Calculated properties

With MS2, we obtain for NbIn (P21/m) a density of states within about 0.2 eV of the Fermi energy of 0.411 states/eV per atom and a mean carrier speed at the Fermi energy of 3.914 10⁵ m/s.
Calculations on cubic Fe₇Mn (No. 225) with HSE03 yield a volume per atom of 13.2 A^3/atom.
With PBE0-1/3+SOC, we obtain for trigonal CsO₈S₂Sc (No. 164) (lattice fixed to that of RbScS₂O₈) a calculated E_g^dir of 8.027 eV.
Calculations on tetragonal AlNi₂Pd (No. 123) with PBEsol yield an E_f of -0.48 eV/atom.
With PBEsol, we obtain for rhombohedral CaMgO₈S₂ (No. 148) an E_f of -2.11 eV/atom.
With SG4, we obtain for cubic Ca₆OSi₂ (No. 225) a frequency of the lowest Γ-point optical mode (negative values denote imaginary frequencies) of -68.26 cm-1.
With SevenNet-l3i5 (machine-learned potential), we obtain for triclinic SSe₄Sn₂Te₃Ti₂ (No. 1) (sheared by +3.6% between the [010] and [001] axes) an E_strained − E_unstrained of 0.886 meV per atom and a shear stress σ_s of 0.215 GPa.
Calculations on monoclinic CaGeO₅Zr (No. 15) ((001) in-plane biaxial strain of +1.6%) with r2SCAN+SOC yield an E_strained − E_unstrained of 4.340 meV per atom and an average of the two in-plane principal stresses (tension taken as positive) of 3.171 GPa.